Br2Ti in R3m, rhombohedral, fixed TiCl2 cell by rVV10 (remark: without LO-TO splitting) -> top zone-centre optical mode 349 cm^-1
Ti5VAl2C4 in P-3m1 by PBEsol (remark: without LO-TO splitting) -> top zone-centre optical mode 696 cm^-1
AlIn4P3Sb2 in Imm2, orthorhombic by r²SCAN (remark: without LO-TO splitting) -> top zone-centre optical mode 364 cm^-1
HfMgPtZn in F-43m, cubic, -1.5% biaxial strain parallel to (001) by r²SCAN (remark: without LO-TO splitting) -> top zone-centre optical mode 280 cm^-1